Computed values

According to HSE, the (110) surface of Be4TeO7 (F-43m) (ending in half a plane of Be2O4 over Be2TeO3, from the bulk band edges) has a conduction band minimum below the vacuum level of 5.95 eV.
According to HSE, the (110) surface of Y3WO7 (C2221) (ending in half a plane of O over 3 O, from the bulk band edges) has a conduction band minimum below the vacuum level of 3.32 eV.
At the r²SCAN+rVV10 level, the (101) face of chalcopyrite In0.5Ga0.5As (terminated by half a layer of As, with In beneath, from the bulk band edges) shows a conduction band minimum below the vacuum level of 4.32 eV.
At the HSE level, the (111) face of ZnAl2Se4 (zinc aluminum selenide) (Fd-3m, no. 227) (terminated by half a layer of Al, with Se beneath, from the bulk band edges) shows a conduction band minimum below the vacuum level of 4.63 eV.
According to HSE, the (110) surface of Cs2LiLuCl6 (Fm-3m) (ending in half a plane of Cl over Cs2LiLuCl2, from the bulk band edges) has a conduction band minimum below the vacuum level of 1.79 eV.
According to HSE, the (0001) face of Cs6K3AlSb4 (P63/mmc, no. 194) (terminated by half a layer of Cs, with K3AlSb3 beneath, from the bulk band edges) has a conduction band minimum below the vacuum level of 0.88 eV.
According to r²SCAN+U, the (01-12) face of FeCrO3 (R-3, no. 148) (terminated by 2 O, with Fe beneath, from the bulk band edges) has a conduction band minimum below the vacuum level of 3.93 eV.
At the HSE level, the (172) face of Sn2IF3 (Cmcm, no. 63) (terminated by Sn0.5I0.5 (out of Sn2IF3), with Sn1.5I0.5F3 (out of Sn2IF3) and Sn2IF3 beneath, from the bulk band edges) shows a conduction band minimum below the vacuum level of 2.73 eV.
According to HSE, the (001) surface of SmCrS3 (Pnma) (ending in S over Sm, from the bulk band edges) (remark: 4f levels left out) has a conduction band minimum below the vacuum level of 4.31 eV.
At the r²SCAN+rVV10 level, the (101) surface of Ba2HfS4 (I4/mmm) (ending in half a plane of S over Ba, from the bulk band edges) shows a conduction band minimum below the vacuum level of 3.76 eV.
At the r²SCAN level, the (001) surface of Ca3Cu2O5 (Immm) (ending in O over Ca, from the bulk band edges) shows a conduction band minimum below the vacuum level of 2.59 eV.
According to r²SCAN, the (11-20) face of ZnTeF6 (R-3, no. 148) (terminated by 2 F, with F beneath, from the bulk band edges) has a conduction band minimum below the vacuum level of 3.48 eV.
According to r²SCAN, the (001) surface of Mg(OH)F (Pnma) (ending in H over half a plane of F, O and 2 Mg, from the bulk band edges) has a conduction band minimum below the vacuum level of 1.13 eV.
According to r²SCAN+rVV10, the (001) surface of GeNTe (C2/m) (ending in N over N, from the bulk band edges) has a conduction band minimum below the vacuum level of 3.60 eV.
At the r²SCAN+rVV10 level, the (011) surface of Ba4Fe3Se10 (P21/c) (ending in Ba over Se, from the bulk band edges) shows a conduction band minimum below the vacuum level of 3.96 eV.
According to HSE, the (10-11) face of Sr3GaN3 (P63/m, no. 176) (Sr-terminated, with N beneath, from the bulk band edges) has a conduction band minimum below the vacuum level of 1.26 eV.
At the HSE level, the (110) face of Sr6NbO8 (Fm-3m, no. 225) (terminated by half a layer of Sr, with 2 O beneath, from the bulk band edges) shows a conduction band minimum below the vacuum level of 1.80 eV.
At the r²SCAN level, the (10-10) face of Ba3ZrSn2O9 (P-3m1, no. 164) (terminated by half a layer of O, with BaSnO, 2 O and BaZrO beneath, from the bulk band edges) shows a conduction band minimum below the vacuum level of 2.88 eV.
At the r²SCAN level, the (101) face of CaCu2O4 (I41/a, no. 88) (terminated by half a layer of Cu, with Ca beneath, from the bulk band edges) shows a conduction band minimum below the vacuum level of 4.08 eV.
At the r²SCAN level, the (111) face of Cr4GeS8 (F-43m, no. 216) (Ge-terminated, with 4 S beneath, from the bulk band edges) shows a conduction band minimum below the vacuum level of 6.04 eV.
According to r²SCAN, the (010) surface of Au3SnP7 (P21/m) (ending in half a plane of AuSnP over Au, from the bulk band edges) has a conduction band minimum below the vacuum level of 4.44 eV.
At the HSE level, the (110) face of luzonite-type In0.75Ga0.25As (P-43m, no. 215) (As-terminated, with 2 In beneath, from the bulk band edges) shows a conduction band minimum below the vacuum level of 4.59 eV.
According to r²SCAN, the (001) face of double perovskite LiLa2IrO6 (terminated by 2 O, with LiIr beneath, from the bulk band edges) has a conduction band minimum below the vacuum level of 5.62 eV.
According to HSE, the (001) face of Rb2AgNbS4 (Fddd, no. 70) (Rb-terminated, with 2 S beneath, from the bulk band edges) has a conduction band minimum below the vacuum level of 2.17 eV.
At the HSE level, the (001) face of BaFe4InO7 (P21, no. 4) (Fe-terminated, with O beneath, from the bulk band edges) shows a conduction band minimum below the vacuum level of 3.57 eV.
At the r²SCAN level, the (100) surface of K2SnCl4·H2O (Pnma) (ending in 2 Cl over H, Sn, HO and 2 K, from the bulk band edges) shows a conduction band minimum below the vacuum level of 2.15 eV.
At the r²SCAN+rVV10 level, the (100) face of PbS3 (P21/m, no. 11) (Pb-terminated, with S beneath, from the bulk band edges) shows a conduction band minimum below the vacuum level of 4.41 eV.
At the HSE level, the (11-20) face of CaTiTeO6 (P312, no. 149) (terminated by 2 O, with O beneath, from the bulk band edges) shows a conduction band minimum below the vacuum level of 4.49 eV.
According to HSE, the (110) face of Sr3CuIrO6 (C2/c, no. 15) (SrO-terminated, with O beneath, from the bulk band edges) has a conduction band minimum below the vacuum level of 2.49 eV.
At the r²SCAN+rVV10 level, the (0001) face of Bi4In2S9 (P-3c1, no. 165) (Bi-terminated, with 3 S and Bi beneath, from the bulk band edges) shows a conduction band minimum below the vacuum level of 3.79 eV.
According to r²SCAN+U, the (010) surface of Ni3V2O8 (Cmce) (ending in half a plane of NiO2 over NiVO2, from the bulk band edges) has a conduction band minimum below the vacuum level of 3.82 eV.
According to r²SCAN, the (100) face of Na2BaAl4Si4O16 (Iba2, no. 45) (terminated by O (out of AlO3), with Si, AlO2 (out of AlO3) and 2 O beneath, from the bulk band edges) has a conduction band minimum below the vacuum level of 2.88 eV.